{"formula": "Nb2VC2", "sg": "R-3m", "case": "(01-15) surface", "xc": "r²SCAN", "surface energy per unit area [J/m2]": 2.04}
{"formula": "ZnCaSr", "sg": "Pnma, #62", "xc": "r²SCAN", "heat of formation [eV atom⁻¹]": -0.13}